Computed values

Task: estimate the RPBE result for hexagonal tantalum niobium vanadium nitride TaNbVN3 (space group P-6m2, #187) (P-6m2 atomic arrangement with 14% mixed pairs) (remark: doubtful: it includes the strain energy of another functional's geometry).
Answer: total energy with respect to the P3m1-ordered phase -0.039 meV atom⁻¹

Task: estimate the vdW-DF-cx result for MoSSe (space group P-3m1) (remark: doubtful: it includes the strain energy of another functional's geometry).
Answer: total energy with respect to the P3m1-ordered phase 2.289 meV atom⁻¹

Task: estimate the DFT (PBEsol) result for hexagonal titanium niobium vanadium nitride TiNbVN3 (space group P-6m2, #187) (P-6m2 atomic arrangement with 14% mixed pairs) (remark: doubtful: it includes the strain energy of another functional's geometry).
Answer: total energy with respect to the P3m1-ordered phase 1.518 meV atom⁻¹

Task: estimate the SevenNet-l3i5 (machine-learned potential) result for trigonal ZrNb3C2N2 (space group P-3m1, #164) (P-3m1 atomic arrangement with 12% mixed pairs).
Answer: total energy with respect to the P3m1-ordered phase 29.97 meV atom⁻¹